First-principles data

We ran HSE06 on a (100)-oriented tetragonal RbNaSe surface in #129 (film thickness 4.8 Å) and found that its ionization potential is 3.21 eV.

We ran HISS+SOC on the (0001) surface of Ca3InN3 in P63/m (10.0 Å film) and found that its ionization potential is 4.74 eV.

We ran HSE06 on a (100)-oriented tetragonal Pb5SSe3Te surface in #107 (film thickness 6.5 Å) and found that its ionization potential is 4.76 eV.

We ran HISS on a (001)-oriented orthorhombic Cs2AgCl surface in #63 (film thickness 4.9 Å) and found that its ionization potential is 2.42 eV.

We ran HSE06 on a (11-20)-oriented trigonal MgCdZnSe3 surface in #156 (film thickness 4.2 Å) and found that its ionization potential is 6.58 eV.

We ran vdW-DF on the (001) surface of KTaO3 in C2/c (10.5 Å film) and found that its ionization potential is 6.03 eV.

We ran r²SCAN on the (110) surface of zircon-type ScVO4 in I41/amd (9.6 Å film) and found that its ionization potential is 8.07 eV.

When a (010)-oriented orthorhombic Ag2SnSe3 surface in #44 (film thickness 18.9 Å) is calculated with HLE17, the ionization potential is 6.43 eV.

When a (010)-oriented orthorhombic SiGe surface in #58 (hydrogen-terminated film, 11.8 Å thick) is calculated with LDA, the ionization potential is 4.44 eV.

When the (11-20) surface of GaSiO3 in P-31m (4.7 Å film) is calculated with HSEsol (remark: doubtful: the cells may differ in a second way, such as a distortion that only some of them made, so their differences needn't come from the stated change), the ionization potential is 7.92 eV.

When a (100)-oriented monoclinic YFeF6 surface in #12 (film thickness 5.2 Å) is calculated with PBEsol, the ionization potential is 7.99 eV.

When a (001)-oriented monoclinic GeSi5 surface in #13 (hydrogen-terminated film, 12.3 Å thick) is calculated with r2SCAN+rVV10 (remark: doubtful: the cells may differ in a second way, such as a distortion that only some of them made, so their differences needn't come from the stated change), the ionization potential is 5.14 eV.

When a (010)-oriented orthorhombic Cs2AgVS4 surface in #70 (film thickness 13.9 Å) is calculated with HSE06, the ionization potential is 4.95 eV.

We ran PBEsol on a (101)-oriented tetragonal Zn2GeTe4 surface in #121 (film thickness 21.3 Å) and found that its ionization potential is 5.12 eV.

We ran PBEsol on a (10-10)-oriented trigonal Rb2LiCrI6 surface in #164 (film thickness 13.6 Å) and found that its ionization potential is 5.19 eV.

When a (11-20)-oriented rhombohedral CaHgBr2 surface in #166 (film thickness 6.2 Å) is calculated with HISS, the ionization potential is 6.17 eV.

When the (001) surface of Tl2CO3 in C2/m (19.2 Å film) is calculated with PBEsol, the ionization potential is 5.60 eV.

When a nanosheet of orthorhombic Ge2SeTe in #26 (2-layer slab) is calculated with HSE06 (remark: doubtful), the ionization potential is 4.35 eV.

We ran LDA on a (001) surface slab of InVO4 (indium vanadate) (thickness t ≈ 7 Å) and found that its ionization potential is 6.61 eV.

When a (11-20)-oriented hexagonal YScCS surface in #186 (film thickness 8.9 Å) is calculated with HSE06, the ionization potential is 4.12 eV.

When the (101) surface of α-CuAlBr4 in P-42c (15.0 Å film) is calculated with r²SCAN, the ionization potential is 5.78 eV.

When the (010) surface of PbSnSSe in Cm (18.8 Å film) is calculated with vdW-DF2, the ionization potential is 4.84 eV.

We ran HSE12s on a (001)-oriented monoclinic FeTeO3F surface in #14 (film thickness 18.5 Å) (remark: not the ground state) and found that its ionization potential is 7.02 eV.

We ran HSE06 on a (110)-oriented tetragonal MgHfPt2Sb2 surface in #122 (film thickness 4.5 Å) and found that its ionization potential is 4.23 eV.

We ran WC on the (100) surface of MgTe in P42/mnm (7.8 Å film) and found that its ionization potential is 5.92 eV.

When the (100) surface of BeZn4Se3Te2 in Imm2 (6.1 Å film) is calculated with PBEsol, the ionization potential is 5.28 eV.

We ran LDA on a nanosheet of orthorhombic BiSF in #62 (layer count 1) and found that its ionization potential is 6.19 eV.

We ran LDA on a (100)-oriented tetragonal In5PAs2Sb2 surface in #119 (film thickness 8.8 Å) and found that its ionization potential is 4.73 eV.

We ran PBEsol on the (11-20) surface plane of rhombohedral Ca2NH (calcium nitride hydride) in #166 (film thickness 10.6 Å) and found that its ionization potential is 2.91 eV.

We ran HSE06 on a (100)-oriented perovskite strontium hafnium sulfide surface (film thickness 7.0 Å) and found that its ionization potential is 6.59 eV.

We ran r2SCAN+D3(BJ)-ATM on a (100)-oriented orthorhombic K2PtAs2 surface in #63 (film thickness 12.6 Å) and found that its ionization potential is 2.14 eV.

When a (100)-oriented orthorhombic BaCaGe surface in #62 (film thickness 17.0 Å) is calculated with r2SCAN+SOC, the ionization potential is 3.67 eV.